Relaxed structures from a DFT study of these cases:
- an O vacancy with added NH near the interface of orthorhombic HfO2(100) on amorphous SiO2
- an O vacancy near the interface of orthorhombic HfO2(100) on amorphous SiO2

They can include metastable forms and reference structures, such as a clean host or a free molecule. Learned potentials proposed many of the starting structures, and made any amorphous part.

A periodic cell (HHf50NO173Si37, charge +6), relaxed in HSE06:
262
Lattice="11.2608 0 0 0.0512 11.2991 0 0 0 25.829" pbc="T T T"
O 6.682 1.092 0.097
O 2.826 6.024 0.148
O 4.881 7.667 0.196
O 9.24 1.913 0.271
O 0.258 6.75 0.326
O 7.186 8.847 0.266
O 4.837 4.142 0.387
O 2.402 10.918 0.357
Hf 1.045 4.929 0.806
Hf 2.393 1.821 0.877
Hf 9.047 4.106 0.876
Hf 3.504 9.292 1.017
Hf 11.215 8.592 1.119
Hf 4.593 5.876 1.21
Hf 6.773 10.703 1.19
Hf 5.871 2.789 1.282
Hf 10.411 0.608 1.356
Hf 8.162 7.395 1.377
O 8.727 10.699 1.732
O 4.207 1.612 1.763
O 10.838 3.729 1.801
O 6.506 6.209 1.867
O 1.807 8.444 1.88
O 0.915 1.111 2.411
O 7.651 3.345 2.373
O 2.004 3.412 2.383
O 5.327 10.086 2.403
O 9.871 7.924 2.527
O 3.244 5.603 2.639
O 8.822 5.607 2.572
O 10.986 10.199 2.63
O 6.465 1.038 2.675
O 4.117 7.938 2.657
O 5.284 3.978 3.015
O 0.708 6.13 2.957
O 7.463 8.614 3.018
O 3.005 10.709 3.007
O 9.757 1.634 3.075
Hf 4.589 0.528 3.525
Hf 0.246 2.854 3.514
Hf 2.36 7.3 3.526
Hf 6.999 5.103 3.565
Hf 9.205 9.681 3.624
Hf 7.915 1.826 3.922
Hf 3.4 4.061 3.911
Hf 10.239 6.299 3.944
Hf 5.602 8.577 3.921
Hf 1.249 10.85 3.905
O 3.47 1.967 4.448
O 10.297 4.241 4.503
O 5.804 6.513 4.491
O 1.266 8.774 4.519
O 8.05 11.078 4.509
O 0.51 1.303 4.99
O 7.276 3.571 5.017
O 9.514 8.101 5.03
O 5.024 10.342 5.024
O 2.733 5.818 5.072
O 1.647 3.56 5.165
O 8.411 5.83 5.221
O 10.641 10.364 5.201
O 6.126 1.324 5.259
O 3.951 8.065 5.327
O 9.116 2.045 5.723
O 4.643 4.259 5.686
O 0.142 6.544 5.726
O 6.907 8.827 5.708
O 2.433 11.055 5.722
Hf 2.298 1.808 6.162
Hf 9.075 4.08 6.183
Hf 4.561 6.289 6.168
Hf 11.296 8.629 6.162
Hf 6.808 10.878 6.177
Hf 10.325 0.651 6.491
Hf 5.861 2.894 6.544
Hf 1.342 5.131 6.527
Hf 8.069 7.427 6.516
Hf 3.629 9.669 6.574
O 8.616 10.849 7.139
O 4.101 1.824 7.191
O 10.866 4.018 7.171
O 6.358 6.296 7.166
O 1.849 8.592 7.182
O 0.811 1.175 7.568
O 3.107 5.687 7.633
O 9.817 7.985 7.633
O 7.606 3.488 7.679
O 5.395 10.251 7.678
O 1.98 3.407 7.832
O 10.987 10.197 7.769
O 6.492 1.216 7.897
O 8.737 5.706 7.872
O 4.194 8.043 8.03
O 9.734 1.791 8.386
O 5.28 4.03 8.378
O 0.727 6.278 8.355
O 7.468 8.579 8.4
O 3.061 10.849 8.354
Hf 4.706 0.696 8.829
Hf 0.186 2.892 8.802
Hf 6.926 5.24 8.824
Hf 2.383 7.43 8.754
Hf 9.143 9.781 8.758
Hf 1.197 10.875 9.037
Hf 3.447 4.043 9.141
Hf 10.131 6.476 9.12
Hf 7.896 1.965 9.21
Hf 5.665 8.757 9.268
O 5.755 6.667 9.821
O 3.553 2.001 9.931
O 10.51 4.468 9.937
O 1.336 8.796 9.869
O 8.172 11.261 9.911
O 0.597 1.284 10.097
O 2.804 5.844 10.175
O 9.538 8.217 10.224
O 10.627 10.423 10.269
O 5.044 10.531 10.334
O 7.358 3.765 10.373
O 1.655 3.534 10.453
O 8.452 5.988 10.482
O 6.2 1.552 10.565
O 3.98 8.223 10.922
O 9.222 2.283 11.046
O 4.632 4.3 10.988
O 6.925 9.031 11.046
O 2.217 10.965 10.991
O 0.097 6.711 11.087
Hf 11.18 8.759 11.302
Hf 2.201 1.65 11.396
Hf 9.122 4.256 11.423
Hf 4.509 6.307 11.376
Hf 1.237 5.194 11.475
Hf 10.056 0.542 11.618
Hf 6.831 11.082 11.608
Hf 7.997 7.58 11.783
Hf 3.641 9.944 11.937
Hf 6.008 3.105 11.975
O 6.385 6.107 12.278
O 8.537 11.192 12.546
O 0.331 1.603 12.61
O 10.967 4.202 12.613
O 2.551 6.152 12.72
O 3.528 0.847 12.827
O 9.681 8.182 12.794
O 10.954 10.249 12.845
O 6.138 1.342 13.045
O 5.289 10.381 13.113
O 2.009 3.393 13.15
O 7.742 3.706 13.159
O 8.916 5.79 13.161
Si 0.406 2.977 13.426
O 4.618 3.442 13.448
H 9.639 6.328 13.512
O 2.495 9.353 13.466
O 7.161 8.005 13.646
Si 4.882 0.579 13.746
Si 6.229 6.755 13.804
O 4.615 6.95 13.767
Si 10.212 9.25 13.924
Si 3.151 6.381 14.218
Si 3.275 3.536 14.282
Si 8.054 4.833 14.3
O 0.243 8.46 14.522
O 6.717 5.593 14.808
Si 1.783 8.868 14.823
O 11.177 2.866 14.898
O 3.123 4.987 14.98
O 9.168 9.567 15.083
O 2.465 7.427 15.186
O 4.768 0.774 15.341
O 2.88 2.431 15.371
O 9.071 4.812 15.518
O 0.325 0.414 15.885
Si 11.03 1.887 16.19
O 1.816 9.676 16.213
Si 4.095 1.913 16.34
O 9.57 7.303 16.375
O 9.462 1.752 16.493
O 5.003 3.26 16.49
Si 9.232 8.906 16.596
Si 9.473 5.752 16.814
Si 0.634 10.527 16.972
N 1.52 6.33 17.081
O 7.442 3.166 17.226
O 10.578 9.588 17.211
O 10.906 5.113 17.274
O 0.56 2.654 17.365
O 7.85 9.104 17.41
O 1.283 7.24 17.576
Si 5.991 3.646 17.734
O 3.629 1.448 17.801
Si 8.621 2.241 17.791
O 8.559 5.562 18.069
O 6.046 5.209 18.176
Si 11.072 3.771 18.263
O 1.077 11.167 18.368
O 8.018 0.99 18.576
O 9.654 3.136 18.686
Si 7.101 8.915 18.895
O 5.542 2.731 18.967
Si 7.305 5.831 19.044
O 5.478 8.999 19.13
Si 4.231 1.845 19.292
O 7.386 7.398 19.312
O 0.724 4.237 19.462
O 10.126 11.26 19.739
O 1.271 6.818 19.788
O 7.803 10 19.85
Si 0.404 10.875 19.837
Si 8.495 0.13 19.868
O 4.668 0.501 20.029
O 0.558 9.289 19.991
O 3.297 2.669 20.334
O 7.489 5.069 20.431
O 3.08 8.659 20.363
Si 1.183 5.357 20.512
Si 1.549 8.205 20.615
Si 4.694 8.736 20.56
O 1.035 0.393 21.027
O 2.669 5.081 20.999
O 8.174 0.961 21.186
O 5.132 4.303 21.151
O 5.189 7.386 21.303
Si 3.628 3.866 21.414
Si 4.713 0.154 21.619
O 5.072 9.883 21.628
Si 6.606 4.598 21.705
O 0.156 5.479 21.734
O 1.038 7.943 22.12
O 3.304 0.435 22.303
Si 7.32 1.654 22.338
O 7.28 3.255 22.257
O 5.834 1.033 22.367
Si 1.725 0.641 22.46
O 6.455 5.739 22.844
Si 0.394 6.633 22.85
Si 5.436 6.997 22.859
O 1.426 2.122 23.046
O 3.459 3.617 23.005
O 4.035 6.707 23.61
O 1.25 10.884 23.587
O 8.102 1.351 23.729
O 10.281 6.807 23.655
O 6.139 8.205 23.707
O 1.547 6.212 23.881
Si 2.532 2.808 24.048
Si 2.782 6.961 24.621
O 3.304 1.701 24.917
O 2.585 8.481 25.143
Si 7.889 1.914 25.191
Si 10.077 6.443 25.225
Si 5.832 8.682 25.191
Si 1.123 11.073 25.163
O 1.865 3.55 25.397
O 10.579 4.778 25.422
O 7.395 3.413 25.558
O 5.162 10.106 25.597
O 0.566 1.238 25.706
O 8.555 5.895 25.804
O 9.588 7.993 25.821
O 11.128 10.247 25.809

A periodic cell (HHf50NO173Si37, charge +5, net moment 1 μB), relaxed in HSE06:
262
Lattice="11.2608 0 0 0.0512 11.2991 0 0 0 25.829" pbc="T T T"
O 11.136 10.248 0.005
O 6.686 1.096 0.121
O 2.827 6.026 0.142
O 4.891 7.677 0.213
O 9.244 1.915 0.282
O 0.269 6.754 0.324
O 7.194 8.85 0.269
O 4.833 4.138 0.411
O 2.413 10.925 0.371
Hf 1.047 4.934 0.815
Hf 2.4 1.828 0.883
Hf 9.054 4.113 0.884
Hf 3.509 9.292 1.027
Hf 11.221 8.587 1.13
Hf 4.591 5.883 1.21
Hf 6.777 10.701 1.205
Hf 5.877 2.789 1.305
Hf 10.416 0.61 1.372
Hf 8.168 7.393 1.375
O 8.732 10.7 1.746
O 4.212 1.609 1.777
O 10.844 3.73 1.812
O 6.511 6.2 1.869
O 1.813 8.444 1.893
O 0.92 1.111 2.426
O 7.661 3.346 2.39
O 2.009 3.414 2.403
O 5.335 10.087 2.42
O 9.874 7.923 2.533
O 3.254 5.603 2.65
O 8.828 5.61 2.578
O 10.99 10.198 2.65
O 6.469 1.04 2.695
O 4.121 7.942 2.677
O 5.293 3.968 3.041
O 0.714 6.135 2.966
O 7.467 8.611 3.026
O 3.011 10.709 3.027
O 9.763 1.635 3.09
Hf 4.592 0.528 3.544
Hf 0.252 2.853 3.528
Hf 2.364 7.3 3.542
Hf 7.005 5.104 3.576
Hf 9.21 9.679 3.639
Hf 7.921 1.828 3.941
Hf 3.407 4.061 3.929
Hf 5.61 8.579 3.941
Hf 1.254 10.851 3.924
Hf 10.244 6.3 3.957
O 3.475 1.968 4.464
O 10.301 4.242 4.508
O 5.809 6.511 4.501
O 1.276 8.773 4.536
O 8.059 11.078 4.523
O 0.518 1.304 5.006
O 7.284 3.575 5.032
O 9.525 8.1 5.042
O 5.034 10.346 5.043
O 2.741 5.821 5.09
O 1.661 3.56 5.195
O 8.421 5.833 5.232
O 10.652 10.364 5.223
O 6.142 1.326 5.283
O 3.971 8.066 5.359
O 9.126 2.045 5.738
O 4.648 4.26 5.702
O 0.152 6.541 5.736
O 6.92 8.83 5.721
O 2.442 11.056 5.74
Hf 2.307 1.805 6.189
Hf 9.082 4.081 6.196
Hf 4.576 6.284 6.189
Hf 0.042 8.628 6.186
Hf 6.823 10.879 6.199
Hf 10.337 0.654 6.516
Hf 8.082 7.43 6.54
Hf 5.866 2.897 6.569
Hf 1.351 5.134 6.552
Hf 3.64 9.672 6.602
O 4.11 1.821 7.2
O 10.881 4.007 7.161
O 6.373 6.292 7.173
O 1.859 8.593 7.198
O 8.634 10.845 7.154
O 0.822 1.183 7.587
O 9.83 7.981 7.648
O 7.617 3.486 7.692
O 3.116 5.699 7.666
O 5.407 10.261 7.695
O 11.004 10.199 7.796
O 6.498 1.227 7.921
O 1.978 3.427 7.895
O 8.743 5.717 7.886
O 4.198 8.061 8.076
O 9.748 1.782 8.402
O 5.274 4.044 8.39
O 0.727 6.284 8.366
O 7.485 8.592 8.412
O 3.07 10.864 8.372
Hf 0.17 2.92 8.837
Hf 6.945 5.228 8.842
Hf 2.379 7.436 8.78
Hf 9.157 9.777 8.785
Hf 4.72 0.706 8.856
Hf 1.209 10.895 9.063
Hf 7.912 1.957 9.241
Hf 3.443 4.074 9.194
Hf 10.142 6.45 9.152
Hf 5.684 8.784 9.298
O 10.383 4.432 9.85
O 5.824 6.69 9.811
O 3.563 2.037 9.934
O 1.363 8.812 9.896
O 8.145 11.244 9.896
O 0.626 1.322 10.119
O 2.814 5.886 10.242
O 9.593 8.194 10.245
O 10.643 10.435 10.301
O 7.367 3.756 10.385
O 5.068 10.55 10.353
O 8.437 6.001 10.536
O 6.21 1.554 10.597
O 1.683 3.62 10.593
O 4.042 8.259 10.944
O 4.692 4.324 10.992
O 2.241 10.986 11.002
O 9.228 2.256 11.08
O 6.956 9.035 11.08
O 0.207 6.675 11.163
Hf 4.576 6.334 11.34
Hf 11.207 8.746 11.335
Hf 2.239 1.667 11.414
Hf 9.133 4.249 11.434
Hf 6.853 11.081 11.632
Hf 10.124 0.548 11.668
Hf 1.426 5.267 11.743
Hf 8.023 7.597 11.862
Hf 6.021 3.095 12.016
Hf 3.642 9.948 11.991
O 6.281 6.277 12.438
O 10.958 4.124 12.549
O 8.576 11.191 12.54
O 0.445 1.59 12.649
O 3.549 0.846 12.836
O 2.958 6.212 12.846
O 9.732 8.21 12.813
O 10.996 10.264 12.864
O 6.167 1.334 13.086
O 5.306 10.385 13.135
O 7.718 3.74 13.178
O 8.928 5.789 13.157
O 1.978 3.57 13.292
O 4.588 3.393 13.434
Si 0.412 2.974 13.453
H 9.705 6.26 13.511
O 2.529 9.332 13.515
O 7.319 8.059 13.739
Si 4.895 0.582 13.774
N 0.301 6.002 14.023
Si 6.294 6.897 13.999
Si 10.246 9.278 13.961
Si 8.086 4.852 14.333
Si 3.319 3.605 14.367
Si 3.375 6.489 14.449
O 4.785 7.257 14.354
O 0.275 8.515 14.567
O 11.069 2.827 14.874
O 6.79 5.635 14.874
Si 1.822 8.868 14.911
O 3.351 5.033 15.095
O 0.566 5.63 15.054
O 9.197 9.601 15.111
O 2.429 7.426 15.293
O 4.742 0.768 15.361
O 2.87 2.457 15.391
O 9.127 4.814 15.528
O 0.272 0.417 15.897
Si 10.961 1.881 16.205
O 1.864 9.775 16.227
Si 4.07 1.907 16.364
O 9.55 7.309 16.368
O 9.397 1.74 16.518
O 5.003 3.233 16.497
Si 9.259 8.907 16.621
Si 9.497 5.766 16.857
Si 0.64 10.542 16.991
O 10.594 9.597 17.236
O 0.508 2.668 17.343
O 7.415 3.181 17.27
O 10.867 5.129 17.395
O 7.871 9.11 17.437
O 3.595 1.449 17.821
Si 8.59 2.247 17.831
Si 5.959 3.657 17.756
O 8.473 5.584 18.028
O 5.984 5.217 18.199
Si 11.052 3.777 18.291
O 1.062 11.217 18.382
O 7.974 0.993 18.61
O 9.635 3.113 18.724
Si 7.103 8.918 18.909
O 5.499 2.743 18.987
Si 7.262 5.84 19.041
O 5.479 9.018 19.123
Si 4.191 1.857 19.311
O 7.359 7.4 19.348
O 0.714 4.127 19.524
O 1.22 6.789 19.652
Si 0.387 10.874 19.834
O 10.111 11.274 19.755
Si 8.481 0.131 19.887
O 0.532 9.289 19.946
O 7.797 9.997 19.881
O 4.637 0.514 20.044
O 3.059 8.627 20.283
O 3.258 2.677 20.355
O 7.457 5.055 20.421
Si 1.168 5.367 20.429
Si 1.52 8.155 20.481
Si 4.657 8.727 20.524
O 1.018 0.367 21.048
O 2.658 5.126 20.963
O 8.168 0.958 21.212
O 5.1 4.304 21.178
O 5.168 7.393 21.296
Si 3.58 3.901 21.405
Si 4.687 0.146 21.626
O 5.005 9.87 21.617
Si 6.581 4.597 21.702
O 0.164 5.482 21.691
O 1.05 7.92 22.021
O 3.291 0.453 22.33
Si 7.299 1.649 22.349
O 7.243 3.251 22.268
O 5.825 0.999 22.383
Si 1.707 0.627 22.472
O 6.452 5.752 22.834
Si 0.407 6.639 22.791
Si 5.431 7.011 22.846
O 3.39 3.651 23
O 1.393 2.1 23.076
O 4.047 6.718 23.626
O 10.306 6.81 23.64
O 1.249 10.867 23.608
O 8.086 1.36 23.744
O 6.137 8.216 23.707
O 1.546 6.245 23.859
Si 2.504 2.812 24.047
Si 2.778 6.97 24.613
O 3.302 1.724 24.923
Si 7.889 1.919 25.207
Si 10.093 6.449 25.208
O 2.594 8.486 25.159
Si 5.836 8.688 25.193
Si 1.13 11.072 25.179
O 1.85 3.551 25.41
O 10.587 4.782 25.43
O 7.396 3.418 25.58
O 5.17 10.111 25.61
O 0.571 1.236 25.724
O 8.567 5.899 25.8
O 9.598 7.994 25.82

A periodic cell (HHf50NO173Si37, charge +4), relaxed in HSE06:
262
Lattice="11.2608 0 0 0.0512 11.2991 0 0 0 25.829" pbc="T T T"
O 9.612 7.998 -0.002
O 11.145 10.251 0.014
O 6.69 1.104 0.132
O 2.845 6.028 0.148
O 4.912 7.672 0.22
O 9.247 1.925 0.292
O 0.291 6.767 0.327
O 7.209 8.859 0.271
O 4.838 4.147 0.422
O 2.422 10.927 0.375
Hf 1.06 4.947 0.844
Hf 2.399 1.837 0.9
Hf 9.059 4.127 0.904
Hf 3.521 9.292 1.03
Hf 11.226 8.593 1.148
Hf 4.598 5.887 1.237
Hf 6.779 10.706 1.218
Hf 5.876 2.799 1.323
Hf 10.415 0.618 1.387
Hf 8.175 7.399 1.383
O 4.21 1.619 1.788
O 10.849 3.736 1.824
O 8.734 10.711 1.752
O 6.522 6.205 1.877
O 1.824 8.451 1.892
O 0.921 1.117 2.435
O 2.008 3.418 2.415
O 7.66 3.352 2.405
O 5.325 10.091 2.418
O 9.872 7.93 2.54
O 8.835 5.614 2.577
O 6.465 1.045 2.705
O 3.24 5.605 2.657
O 4.127 7.936 2.672
O 10.989 10.206 2.659
O 5.288 3.988 3.046
O 0.714 6.148 2.965
O 7.465 8.625 3.022
O 3.008 10.717 3.04
O 9.761 1.641 3.098
Hf 0.25 2.859 3.548
Hf 4.588 0.535 3.561
Hf 7.008 5.114 3.595
Hf 2.373 7.31 3.558
Hf 9.21 9.686 3.656
Hf 5.609 8.584 3.949
Hf 1.252 10.857 3.941
Hf 7.916 1.834 3.961
Hf 3.405 4.071 3.953
Hf 10.247 6.306 3.969
O 3.473 1.977 4.474
O 10.298 4.248 4.515
O 5.8 6.52 4.504
O 1.266 8.777 4.536
O 8.053 11.084 4.528
O 0.512 1.309 5.015
O 7.275 3.581 5.044
O 9.523 8.104 5.041
O 5.029 10.35 5.046
O 2.733 5.828 5.099
O 1.659 3.564 5.207
O 8.416 5.838 5.217
O 10.65 10.367 5.232
O 6.136 1.331 5.289
O 3.955 8.072 5.342
O 9.122 2.051 5.745
O 4.642 4.272 5.712
O 0.148 6.544 5.738
O 6.913 8.835 5.717
O 2.436 11.061 5.748
Hf 2.297 1.81 6.211
Hf 9.072 4.092 6.214
Hf 4.561 6.302 6.215
Hf 0.041 8.63 6.203
Hf 6.812 10.886 6.215
Hf 10.326 0.658 6.535
Hf 8.073 7.43 6.541
Hf 5.852 2.902 6.591
Hf 1.344 5.14 6.577
Hf 3.633 9.671 6.613
O 4.101 1.814 7.21
O 10.877 4.006 7.168
O 6.373 6.283 7.161
O 1.861 8.588 7.199
O 8.628 10.84 7.153
O 0.814 1.183 7.596
O 9.82 7.982 7.639
O 7.609 3.481 7.7
O 3.11 5.697 7.674
O 5.4 10.255 7.7
O 8.748 5.708 7.846
O 10.994 10.197 7.8
O 6.487 1.222 7.921
O 1.961 3.427 7.914
O 4.2 8.043 8.04
O 9.737 1.777 8.408
O 5.257 4.034 8.397
O 0.726 6.301 8.357
O 7.475 8.575 8.4
O 3.062 10.857 8.378
Hf 6.947 5.228 8.848
Hf 2.389 7.436 8.808
Hf 9.143 9.767 8.794
Hf 4.72 0.695 8.877
Hf 0.15 2.931 8.869
Hf 10.133 6.447 9.147
Hf 1.198 10.897 9.071
Hf 3.429 4.059 9.225
Hf 7.9 1.949 9.264
Hf 5.685 8.752 9.311
O 10.36 4.444 9.848
O 5.765 6.663 9.779
O 3.546 2.02 9.943
O 1.337 8.825 9.875
O 8.104 11.216 9.881
O 0.607 1.32 10.129
O 2.773 5.865 10.245
O 9.586 8.188 10.237
O 10.615 10.446 10.299
O 7.323 3.742 10.382
O 8.377 6.008 10.438
O 5.05 10.519 10.354
O 6.191 1.517 10.599
O 1.664 3.605 10.62
O 3.969 8.237 10.88
O 4.672 4.308 11.005
O 2.215 10.978 11.003
O 9.196 2.245 11.069
O 0.193 6.692 11.131
O 6.939 8.976 11.087
Hf 4.535 6.314 11.331
Hf 11.188 8.759 11.327
Hf 2.216 1.667 11.432
Hf 9.063 4.284 11.445
Hf 6.843 11.022 11.634
Hf 10.114 0.564 11.672
Hf 1.373 5.279 11.787
Hf 8.05 7.527 11.925
Hf 6.003 3.053 12.039
Hf 3.61 9.92 11.977
O 6.195 6.326 12.445
O 10.911 4.072 12.513
O 8.57 11.164 12.528
O 0.435 1.577 12.666
O 3.519 0.797 12.838
O 9.729 8.257 12.81
O 2.965 6.201 12.862
O 11.013 10.287 12.863
O 8.821 5.759 12.977
O 6.142 1.275 13.085
O 5.272 10.334 13.131
O 7.676 3.663 13.172
O 1.94 3.563 13.314
O 4.537 3.322 13.421
Si 0.373 2.971 13.458
O 2.514 9.289 13.508
H 10.614 6.407 13.737
Si 4.866 0.532 13.769
N 0.298 5.974 13.808
O 7.306 8.05 13.769
Si 6.261 6.899 14.02
Si 10.246 9.316 13.956
Si 8.105 4.907 14.201
Si 3.288 3.584 14.371
O 4.765 7.258 14.438
Si 3.362 6.466 14.475
O 0.255 8.528 14.573
O 6.786 5.609 14.829
O 11.026 2.807 14.877
O 0.576 5.645 14.909
Si 1.808 8.839 14.912
O 3.39 5.003 15.104
O 9.203 9.65 15.109
O 2.395 7.395 15.309
O 4.707 0.72 15.359
O 2.849 2.437 15.404
O 9.139 4.857 15.419
O 0.295 0.416 15.902
Si 10.962 1.871 16.211
O 1.868 9.757 16.225
O 9.556 7.337 16.339
Si 4.058 1.875 16.353
O 5.015 3.183 16.473
O 9.409 1.694 16.559
Si 9.265 8.924 16.602
Si 9.506 5.771 16.756
Si 0.652 10.535 16.989
O 10.596 9.607 17.242
O 0.507 2.668 17.345
O 7.424 3.161 17.271
O 10.858 5.127 17.341
O 7.876 9.133 17.422
Si 5.961 3.639 17.722
O 3.593 1.435 17.824
Si 8.599 2.243 17.851
O 8.465 5.589 17.929
O 5.978 5.206 18.144
Si 11.047 3.801 18.262
O 1.084 11.205 18.383
O 7.971 1.009 18.657
O 9.639 3.132 18.725
Si 7.12 8.919 18.891
O 5.49 2.756 18.975
Si 7.27 5.83 18.959
O 5.5 9.043 19.133
Si 4.191 1.861 19.305
O 7.353 7.388 19.293
O 0.712 4.167 19.494
O 1.252 6.815 19.658
Si 0.405 10.886 19.836
O 10.13 11.293 19.756
Si 8.498 0.119 19.902
O 7.837 9.973 19.878
O 4.645 0.525 20.05
O 0.541 9.302 19.973
O 7.456 5.049 20.349
O 3.079 8.662 20.299
O 3.261 2.676 20.358
Si 1.18 5.384 20.417
Si 1.543 8.175 20.496
Si 4.68 8.753 20.533
O 2.664 5.124 20.959
O 1.032 0.382 21.052
O 5.106 4.306 21.177
O 8.183 0.906 21.253
O 5.18 7.414 21.3
Si 3.587 3.901 21.406
Si 4.697 0.167 21.633
Si 6.604 4.604 21.649
O 5.035 9.892 21.629
O 0.179 5.501 21.684
O 1.079 7.929 22.036
O 7.281 3.258 22.209
O 3.299 0.458 22.34
Si 7.312 1.661 22.347
O 5.826 1.037 22.386
Si 1.715 0.638 22.48
O 6.494 5.76 22.787
Si 0.433 6.644 22.797
Si 5.459 7.008 22.841
O 3.396 3.654 23.003
O 1.4 2.11 23.086
O 4.082 6.696 23.63
O 10.334 6.812 23.649
O 1.253 10.879 23.616
O 6.16 8.207 23.714
O 8.084 1.396 23.755
O 1.577 6.241 23.855
Si 2.51 2.823 24.06
Si 2.81 6.962 24.614
O 3.305 1.733 24.935
O 2.631 8.483 25.148
Si 7.889 1.935 25.224
Si 10.111 6.455 25.218
Si 5.852 8.686 25.198
Si 1.135 11.079 25.19
O 1.856 3.563 25.424
O 10.6 4.792 25.451
O 7.397 3.432 25.6
O 5.182 10.11 25.608
O 0.574 1.242 25.734
O 8.578 5.908 25.801
